DFT results

Crystal; Functional; Minimum bond length from adsorbed-species carbon to surface rhodium [Å]; Intra-adsorbate C–C bond length [Å]; C–H bond distance in the adsorbate [Å]
CH₃C on Rh(100); rev-vdW-DF2; 2.11; 1.51; 1.10